[WC] LaY2Al3O9 (P-3m1): effective mass of electrons = 0.49 m_e
[PBE] trigonal MgZn4CdO6 (P3m1, No. 156): effective mass of electrons = 0.15 m_e
[PBE+D3(BJ)] monoclinic SnSSe (P21/m, No. 11), two-dimensional (2D) nanosheet, 1 monolayer (remark: doubtful): effective mass of electrons = 0.34 m_e
[PW91] trigonal Pb3SSeTe (P3m1, No. 156): effective mass of electrons = 0.13 m_e
[r²SCAN] rhombohedral InGa2AlS6 (R3, No. 146): effective mass of electrons = 0.13 m_e
[PBE] monoclinic Al6P2As3Sb (Cm, No. 8): effective mass of electrons = 0.18 m_e
[PBE+D3(BJ)] trigonal ZrPI (P3m1, No. 156), two-dimensional (2D) nanosheet, 1 monolayer: effective mass of electrons = 0.58 m_e
[PBE+D3(BJ)] orthorhombic Sb2Se3 (Pnma, No. 62): effective mass of electrons = 0.17 m_e [experimental value: electron mass = 2.2 m_e]
[optB88-vdW] monoclinic Rb2KNaS6 (Cm, No. 8): effective mass of electrons = 0.58 m_e
[PBE] monoclinic ZrPtS2Se2 (Pm, No. 6) (remark: doubtful): effective mass of electrons = 0.56 m_e
[PBE] InAlO3 (R-3c): effective mass of electrons = 0.24 m_e
[PBE] cubic Mg3P2 (Pn-3m, No. 224): effective mass of electrons = 0.31 m_e
[PBE] trigonal ordered Sc0.5In0.5N (P3m1, No. 156): effective mass of electrons = 0.21 m_e
[PBE] BeCd2SSe2 (Imm2): effective mass of electrons = 0.13 m_e
[r²SCAN] Ti2GeSiO8 (C2): effective mass of electrons = 3.90 m_e
[PBE] cubic CsRbScInF6 (F-43m, No. 216): effective mass of electrons = 1.00 m_e